First-principles data

ScGeBiTe4, sheet, +0.5% biaxial strain in its plane; mTASK (remark: doubtful); VBM depth below vacuum: 6.03 eV
indium(II) selenide (InSe), sheet; PBEsol; VBM depth below vacuum: 6.01 eV